{"compound": "beta-beryllia", "system": "+1% biaxial strain parallel to (100)", "method": "SCAN", "computed electronic band gap [eV]": 7.98, "lab value": "unstrained BeO (P63mc): band gap = 10.6 eV"}